DFT results

rhombohedral Pt$_4$SiGe$_3$ in R3 / AM05 / computed band gap E$_g$: 0.00 eV
tetragonal BaTiO$_3$, applied [110]–[001] shear of +3.6% / GGA-PBEsol (remark: doubtful: the cells may differ in a second way, such as a distortion that only some of them made, so their differences needn't come from the stated change) / computed band gap E$_g$: 2.06 eV; vs lab value: unstrained BaTiO3 (P4mm): band gap 3.1 eV (bulk)
In2GaAl3N6 in Cm, +0.8% uniaxial strain along [010] / PBE+D3 / computed band gap E$_g$: 1.60 eV
R8 Si in R-3, +2% biaxial strain in the (0001) plane / SCC-DFTB (tight binding) / computed band gap E$_g$: 0.70 eV; vs lab value: unstrained Si (phase not stated): band gap 1.12 eV (indirect, intrinsic)